## Mg3Ag2Ga9 [C2/m], (010) surface, 9.6 Å film
r²SCAN results
remark: doubtful
electronic density of states near the Fermi level (within about 0.2 eV): 0.375 states/eV per atom